Simulation summary

PBE0-D3(BJ) predicts that the gas-phase reaction ZrCl3(NEtMe) → ZrHCl3 + MeN=CHMe (remark: not checked against measurements; the saddle lies below the separated products) has an enthalpy of activation, ΔH‡, at T = 298 K for one step of 170.1 kJ mol⁻¹ and a single-step entropy of the transition state relative to the reactants at 298 K and 1 bar of -13 J/(mol K).

RPBE + a wind-force scattering model predicts that the vacancy-mediated Cu self-diffusion jump in Cu2Al3 (No. 164) (jump distance 4.1 Å, fractional displacement (1, 1, 0)) (remark: the same calculation in r2SCAN missed its lab check; the jump passes through an intermediate minimum) has an electron-wind parameter K = ρZ_wind for I ∥ jump vector, counted negative when the wind drives the atom along the electron flow of -90 micro-ohm cm.

RPBE//rev-vdW-DF2 gives the bond scission of adsorbed CH3N(C)CHCN(CH)CH3 that gives CH3N(C)CHCN(C)CH3* and H* on cobalt (0001) a transition-state energy relative to the adsorbed reactant of 0.30 eV.

ωB97M-V/SMD//B3LYP-D4 predicts that the aqueous cleavage of the Si-Si bond of SiH(SiH3)2-SiH3 (a cluster model of silicon) by water (helped by H3PO4) (3 further explicit waters, etchant at 1 mol/L, associative path) (remark: this method missed its lab check) has a Δ‡G at 25 °C (greatest increase from the reactants or any preceding local minimum) of 161.7 kJ mol⁻¹, a log10 k (Eyring, per bond, k in s⁻¹, 25 °C, 1 M etchant) of -15.5 and a dilute-limit log k at 25 °C (k = second-order Eyring rate constant per bond in M⁻¹ s⁻¹) of -15.5.

DFT-r2SCAN predicts that substitutional sulfur on the oxygen site (S_O) in low quartz (SiO2) (defect charge of +2) (remark: such values missed their lab check; metastable, as the same atoms form a lower defect; the frozen core may make Si's shifts 10 to 20% too large) has an initial-state Si 2p core-level binding-energy shift relative to the perfect crystal, averaged over 2 atoms 2.0 Å from the defect center of 2.51 eV, an initial-state Si 2p core-level binding-energy shift relative to the perfect crystal (single atom 3.6 Å from the defect center, lower value of the 2 inequivalent sites at that distance) of 2.54 eV and an initial-state Si 2p core-level binding energy shift relative to the pristine crystal for an atom 3.6 Å from the defect center (higher value of 2 inequivalent site types at that distance) of 2.65 eV.

LAK on r2SCAN geometries gives an O atom (of a hydroxyl; neighbours In at 2.16 Å (which has 6 O), In at 2.30 Å (6 O); H at 0.984 Å; 0.98 Å from the defect) at interstitial H (charge -1; as a hydroxyl; nearest metals Zn at 2.2 Å, In at 2.6 Å, Zn at 2.9 Å, In at 3.1 Å and In at 3.1 Å) in amorphous indium zinc oxide with an atomic In:Zn ratio of 2:1 (remark: such values missed their lab check; a learned potential made the glass; the structure isn't a minimum in HSE06; it may ionize in a larger cell; metals trap two of the electrons, and in HSE06 such forms are almost never as stable as charge +1; includes a lasting rearrangement of the glass) a ¹⁷O quadrupolar coupling constant C_Q of -6.64 MHz and an EFG asymmetry parameter η of 0.50.

PBEsol on r2SCAN+rVV10 geometries gives a free-standing (001) film of 4 cation layers cut from monoclinic (P21/c) HfO2 (with 2 H2O taken up on each face per 26 Å² cell) (remark: not checked against measurements) a relative energy (references: bulk monoclinic P21/c and free H2O, 0 K) of -58.0 meV per cation.

RPBE//rev-vdW-DF2 gives the elementary step RhH(PF3)* → RhH* + PF3* on RhAl(110) with mixed Al/Rh termination (remark: this method puts whole depositions too far uphill) a ΔE of reaction with adsorbates at infinite separation of 0.28 eV.

DFT-r2SCAN gives a Ga atom (neighbours O at 1.81, 1.85 and 1.85 Å; H at 1.64 Å; nearest metal Ga at 3.06 Å; 1.64 Å from the defect) at an O vacancy holding two H (charge 0; as two H on metals; the missing O was bonded to 2 Ga and 1 Zn; nearest metals Ga at 1.7 Å, Zn at 2.0 Å, Ga at 2.0 Å, Ga at 3.1 Å and In at 3.4 Å) in amorphous multicomponent oxide with In, Ga and Zn cations in a mole ratio of 1:3:2 (remark: such values missed their lab check; a learned potential made the glass) a ⁷¹Ga QCC (C_Q) of 8.5 MHz and an EFG asymmetry parameter η of 0.24.

DFT (LDA) predicts that polar orthorhombic (Pca21) Hf0.5Zr0.5O2 with La on 3.12% of the cation sites, Sc on 3.12% of the cation sites and compensating vacancies on 1.56% of the O sites (stress-free, one quasi-random Hf15Zr15LaScO63 cell) (remark: not checked against measurements) has a lattice constant a of 5.204 Å, a b-axis length of 5.003 Å and a c of 5.036 Å.

HSE06 ΔSCF on r2SCAN+rVV10 geometries gives an N atom (in C6H18HfN3; bonded to 2 C and Hf) of the adsorbed product of the step Hf(NMe2)4 → Hf(NMe2)3* + NMe2* on bare AlN(10-10) (coverage 1.08 per nm²) (remark: not checked against measurements; the product may have lower forms) a N 1s BE shift from N attached to 2 C and one Hf in TDMAHf vapor of -0.03 eV.

ωB97M-V/SMD//B3LYP-D4 gives the aqueous GaF2(H2O)-OGa(OH)2(H2O) + H2O2 reaction (Ga–O cleaved, etchant O–O bond preserved, Ga2O3 cluster model) (3 additional explicit H₂O, etchant at 1 mol L⁻¹, path starting with binding of the new group at the metal center) (remark: this method missed its lab check; the change with temperature is unreliable; the metal has fewer neighbors than in many solids, so may react far more easily than its film; the metal may hold too few waters; ωB97M-V's barriers on metals are below measured ones; forms with a further bridge, which can be much lower, were left out) a Δ‡G at 80 °C (greatest increase from the reactants or any preceding local minimum) of 50.3 kJ mol⁻¹ and a log10 k (Eyring, per bond, k in s⁻¹, 80 °C, 1 M etchant) of 5.4.

HSE06-D3(BJ)//r2SCAN+rVV10 predicts that the reaction Ge2H6(g) + H* → GeH3* + GeH4(g) (exchange with a surface group; the molecule's Ge atom gives one of its own H atoms to the leaving group, and takes the surface's) at a surface Si atom on H-terminated Si(001)-(2×1) under +1.5% in-plane strain (A = 2.44 nm² per surface cell) (remark: not checked against measurements) has an E_ads before reaction (negative = bound) of -0.56 eV, a reaction energy after desorption of the gaseous product, relative to the separated reactants of -0.26 eV, a reaction energy excluding product desorption (separated reactants to adsorbed products) of -0.59 eV and an energy of desorption of the gaseous product of 0.33 eV.

B2GP-PLYP-D3(BJ)//ωB97X-D3(BJ) predicts that the gas-phase dissociative ionization e⁻ + ZrMe(OMe) → Zr(OMe)⁺ + CH3 + 2 e⁻ (remark: not checked against measurements; a ground state's spin is unsure) has a thermochemical threshold at 0 K of 8.66 eV.

r2SCAN+rVV10 gives MoF6 adsorbed on a full inhibitor layer of ethanol (bound by EtOH → C2H5O* + ½ H2; 6.7 per nm²) on bare TiN(100) (1.78 nm² cell) (remark: it binds more strongly between the inhibitors; its electronic state is in doubt; the adsorbed precursor is ionized, so this holds only at about one per cell) a nearest-neighbor distance from the molecule's F to inhibitor H of 2.17 Å, a height of the precursor Mo atom above the topmost heavy atom of the undisturbed layer of 2.3 Å and an adsorbate net charge from Bader analysis of -0.81 e.

RPBE-D3//r2SCAN+rVV10 predicts that fluorinated m-ZrO2(-111) (18.0 F/nm²) with adsorbed SiH2Cl2 (coverage 0.75 × 10¹⁴ cm⁻², molecular state) (remark: not checked against measurements; the surface is metastable, as it has a lower form) has an adsorption energy, negative when adsorption is favourable of -0.34 eV.